formula & symmetry & system & method & remark & relaxation volume in charge state 0 [Å³] & biaxial strain coefficient of the formation energy, (001) plane, tensile strain positive, charge state q = 0 [meV/%] & dE_f/dε (uniaxial stress ∥ [110], tensile ε > 0, q = 0) [meV/%] \\
\hline
3C-silicon carbide & F$\bar{4}$3m & C on the Si site, lowest-energy configuration for each charge state & HSE06 & not checked against measurements & -10.0 & 193 & 102 \\